First-principles data

| crystal | symmetry | case | method | remark | result |
|---|---|---|---|---|---|
| ZrTi$_{2}$Sn$_{2}$S$_{10}$ | C2/m, #12 | - | r2SCAN+D3(BJ) | - | hole mass (harmonic mean over directions) 0.919 m_e |
| HfZr$_{2}$S$_{3}$Se$_{3}$ | R3, #146 | - | r2SCAN+D3(BJ) | - | hole mass (harmonic mean over directions) 0.347 m_e |
| MgZnSiGeO$_{6}$ | Cm, #8 | - | rSCAN | - | hole mass (harmonic mean over directions) 1.485 m_e |
| BaSr$_{3}$Bi$_{2}$S | I4mm, #107 | - | r2SCAN meta-GGA | - | hole mass (harmonic mean over directions) 0.330 m_e |
| MgTiIrGa | F-43m | - | GAM | - | hole mass (harmonic mean over directions) 0.818 m_e |
| spinel Sn$_{3}$N$_{4}$ | Fd$\bar{3}$m, #227 | - | r2SCAN meta-GGA | doubtful | hole mass (harmonic mean over directions) 0.837 m_e |
| SnZnSSe | P3m1, #156 | - | rVV10 | - | hole mass (harmonic mean over directions) 0.373 m_e; shear modulus (Hill average) 14.07 GPa; Young's modulus (Hill average) 36.27 GPa; elastic constant C11 78.65 GPa; elastic constant C12 28.07 GPa |
| InGa4AlSb6 | Cm | - | r2SCAN+D4 | - | hole mass (harmonic mean over directions) 0.106 m_e |
| TaNbSbO$_{7}$F | Amm2, #38 | - | HSE06 hybrid DFT | doubtful | hole mass (harmonic mean over directions) 2.057 m_e |
| UO$_{2}$F$_{2}$ | R$\bar{3}$m, #166 | free-standing 2D crystal, 3-layer stack | rVV10+SOC | - | hole mass (harmonic mean over directions) 4.589 m_e |
| KAg2VO4 | I-42m | - | LAK | - | hole mass (harmonic mean over directions) 1.308 m_e |
| K2MnGeF6 | R-3 | - | PBEsol+U | - | hole mass (harmonic mean over directions) 0.751 m_e; largest spin moment on one atom 4.630 μB |
| CdHgZn$_{2}$Te$_{4}$ | Cm, #8 | - | r2SCAN meta-GGA | - | hole mass (harmonic mean over directions) 0.203 m_e |
| BaAgBiTe$_{3}$ | P2$_{1}$/m, #11 | - | r2SCAN+rVV10 | - | hole mass (harmonic mean over directions) 0.640 m_e |
| BaCaCdSb2 | Cmc21 | - | r2SCAN+D3(BJ)-ATM | - | hole mass (harmonic mean over directions) 0.244 m_e |
| BaHfWN4 | P21/m | - | r2SCAN meta-GGA | doubtful | hole mass (harmonic mean over directions) 1.372 m_e |
| Ge$_{4}$SeTe$_{3}$ | P2/c, #13 | - | r2SCAN meta-GGA | - | hole mass (harmonic mean over directions) 0.086 m_e |
| BiSeI | P21/m | - | DFT-LDA | - | hole mass (harmonic mean over directions) 1.753 m_e |
| Ag$_{2}$Al$_{2}$STe$_{3}$ | P1, #1 | - | DFT (PBEsol) | - | hole mass (harmonic mean over directions) 0.267 m_e |
| Ga$_{2}$TeS | C2/m, #12 | free-standing 2D crystal, 1-layer-thick film | LDA (VWN) | doubtful | hole mass (harmonic mean over directions) 0.200 m_e |
| Fr$_{2}$TeS$_{2}$ | Cmc2$_{1}$, #36 | - | r2SCAN meta-GGA | - | hole mass (harmonic mean over directions) 5.610 m_e |
| HfTeSe4 | P2/m | sheet, 3 layers | LAK | doubtful | hole mass (harmonic mean over directions) 0.267 m_e |
| Sn$_{6}$B$_{3}$O$_{9}$Br$_{2}$Cl | R3, #146 | - | HSE06 hybrid DFT | - | hole mass (harmonic mean over directions) 0.991 m_e; energy of mixing from Sn2BO3Br and Sn2BO3Cl in the P321 structure 1.423 meV/atom |
| AgLiCdSiSe$_{2}$S$_{2}$ | P1, #1 | - | optB86b-vdW | doubtful | hole mass (harmonic mean over directions) 1.019 m_e |
| Cs$_{3}$AlGa$_{2}$Bi$_{3}$H$_{3}$ | R3, #146 | - | r2SCAN meta-GGA | - | hole mass (harmonic mean over directions) 0.054 m_e; shear modulus (Hill average) 14.55 GPa; Young's modulus (Hill average) 36.27 GPa; energy of mixing from CsGaBiH and CsAlBiH in the P3m1 structure 1.890 meV/atom; Poisson's ratio (Hill average) 0.247; longitudinal speed of sound in a polycrystal 2.812 km/s |
| AuGaTe$_{2}$ | Ibam, #72 | free-standing 2D crystal, 2-layer stack | PBEsol+D3 | - | hole mass (harmonic mean over directions) 0.210 m_e |
| Y$_{2}$Zr$_{2}$O$_{7}$ | C2/m, #12 | - | DFT (PBEsol) | doubtful | hole mass (harmonic mean over directions) 1.773 m_e |
| MgLa$_{2}$SiO$_{6}$ | I4/m, #87 | - | rMS-RPBEl | - | hole mass (harmonic mean over directions) 1.447 m_e |
| Zr2Pt2AlBi | #122 | - | r2SCAN+SOC | - | hole mass (harmonic mean over directions) 0.588 m_e |
| NbVO$_{5}$ | P2$_{1}$/m, #11 | - | DFT-LDA | - | hole mass (harmonic mean over directions) 2.067 m_e |
| Zn2SiGeP3Sb | P1 | - | AM05 | - | hole mass (harmonic mean over directions) 0.189 m_e |
| AlGeO$_{3}$ | P$\bar{3}$1m, #162 | - | WC | - | hole mass (harmonic mean over directions) 0.647 m_e |